Within r2SCAN+rVV10, the reaction [C8H17O3P]H* + Hf(NMe2)4 → [C8H17O3P]Hf(NMe2)3* + HNMe2 (Hf(NMe2)4 = tetrakis(dimethylamido)hafnium) at a full inhibitor layer of octylphosphonic acid (bound by OctPO3H2 + OH* → PC8H17O3* + H* + H2O; 5.0 per nm²) on amorphous HfO2 with 6.7 OH per nm² (1.19 nm² cell) (remark: not checked against measurements; from a constrained structure, not a true saddle; one patch of a glass that a learned potential made; the reference layer relaxed to a lower form) is found to have an apparent barrier (transition state vs. separated reactants) of 6.38 eV and a reaction barrier from the adsorbed state of 6.98 eV.